Simulation summary

| compound | symmetry | system | functional | result |
|---|---|---|---|---|
| rhombohedral ordered Ga<sub>0.5</sub>In<sub>0.5</sub>As | R-3m | - | r²SCAN | lowest optical phonon at the zone centre (negative if imaginary) 67.30 cm⁻¹ |
| monoclinic MgSr<sub>2</sub>BaTe<sub>4</sub> | P2/m | - | r²SCAN | lowest optical phonon at the zone centre (negative if imaginary) 35.93 cm⁻¹; mean electronic relative permittivity 5.930; long-wavelength refractive index (mean over directions) 2.435 |
| HgSc2SeTe3 | P1 | on the lattice of HgAl2SeTe3 | HSE | lowest optical phonon at the zone centre (negative if imaginary) 27.72 cm⁻¹ |
| hexagonal SnZrCu | P6<sub>3</sub>mc | - | PET-OMat-S (machine-learned potential) | lowest optical phonon at the zone centre (negative if imaginary) 95.01 cm⁻¹ |